Computed values

Q: What does TPSS give for a sheet of HfS$_8$TiZr$_2$ (No. 3) (2 layers thick)?
A: The ionization energy is 6.3 eV.